* gas-phase dissociative ionization e⁻ + GaBr3(thf) → GaBr3⁺ + THF + 2 e⁻, thf: tetrahydrofuran: r2SCAN-D4//ωB97X-D3(BJ) (remark: not checked against measurements) thermochemical threshold energy at 0 K 11.33 eV